DFT results

Cu at the Σ9 (114)[1-10] symmetric tilt grain boundary in bcc W, substituting for W 1.3 Å from the boundary plane, one solute atom per 0.85 nm² by r2SCAN meta-GGA (remark: this method missed its lab check) -> segregation energy from a substitutional site in bulk W (negative if bound) -0.80 eV
Zn at the coincidence interface of W(001) with TiN(001), one solute atom per 0.80 nm², matched at 8:9 surface cells, rotated by 45°, TiN strained by -0.2% and -0.2% by r2SCAN meta-GGA (remark: not checked against measurements; an idealized interface, with no sites tried inside the TiN) -> segregation energy from a substitutional site in bulk W (negative if bound) (most stable site) -1.86 eV